DFT results

With derived from our DFT code (r2SCAN+U) and from harmonic phonons (PBEsol), we obtain for CuMn₂NiO₆ in #146 a ρc_v (PBEsol, harmonic, 298 K) of 3.25 MJ/(m³·K).
With derived from our DFT code (r2SCAN) and from harmonic phonons (PBEsol), we obtain for Li₃O₄U in #139 a ρc_v (PBEsol, harmonic, 298 K) of 3.23 MJ/(m³·K).
With derived from our DFT code (r2SCAN+U) and from harmonic phonons (PBEsol), we obtain for FeLa₂NaO₆ in #148 a ρc_v (PBEsol, harmonic, 298 K) of 2.70 MJ/(m³·K).
Calculations on CdO₄U in #166 with derived from our DFT code (r2SCAN+U) and from harmonic phonons (PBEsol) yield a ρc_v (PBEsol, harmonic, 298 K) of 2.69 MJ/(m³·K).
With derived from our DFT code (r2SCAN+U) and from harmonic phonons (PBEsol), we obtain for CuNiCr2O6 in R3 a ρc_v (PBEsol, harmonic, 298 K) of 3.38 MJ/(m³·K).
With derived from our DFT code (r2SCAN) and from harmonic phonons (PBEsol), we obtain for Li₂O₆TiW in #146 a ρc_v (PBEsol, harmonic, 298 K) of 3.11 MJ/(m³·K).
Calculations on rutile GeO2 in P42/mnm with derived from our DFT code (r2SCAN) and from harmonic phonons (PBEsol) yield a ρc_v (PBEsol, harmonic, 298 K) of 3.09 MJ/(m³·K).
Calculations on ThCr2Si2-type Co₂P₂Sm with derived from VASP (r2SCAN) and from harmonic phonons (PBEsol) yield a ρc_v (PBEsol, harmonic, 298 K) of 2.56 MJ/(m³·K).
With derived from VASP (r2SCAN) and from harmonic phonons (PBEsol), we obtain for F₃Li₄O₂ in #166 a ρc_v (PBEsol, harmonic, 298 K) of 4.02 MJ/(m³·K).
With derived from our DFT code (r2SCAN) and from harmonic phonons (PBEsol), we obtain for NaCaScF6 in P3 a ρc_v (PBEsol, harmonic, 298 K) of 3.19 MJ/(m³·K).
With derived from VASP (r2SCAN) and from harmonic phonons (PBEsol), we obtain for BaCu₂HoO₅ in #123 a ρc_v (PBEsol, harmonic, 298 K) of 2.86 MJ/(m³·K).
With derived from VASP (r2SCAN) and from harmonic phonons (PBEsol), we obtain for MnN₂Tb in #123 a ρc_v (PBEsol, harmonic, 298 K) of 2.68 MJ/(m³·K).